Simulation summary

Calculations on a neutral missing Cu atom (site 2 of 2) in Cu2AgI4 (space group #82) (35-atom cell) with r2SCAN yield an average outward relaxation of the first-neighbor shell around the defect of -0.020 angstrom and a maximum change in position of a host atom of 0.096 angstrom.
Calculations on a neutral missing Ge atom in ordered Sn0.125Ge0.125Si0.75 (space group #156) (32-atom cell) with r2SCAN yield an average outward relaxation of the first-neighbor shell around the defect of -0.018 angstrom and a maximum change in position of a host atom of 0.261 angstrom.